DFT results

Crystal, Space group, Method, Remark, ΔH_mix relative to Cd2SeS (Pmc21) and Cd2TeSe (Pmc21) [meV/atom]
monoclinic Cd8TeSe4S3, Cm, HSE12, doubtful: it includes the strain energy of another functional's geometry, 11.65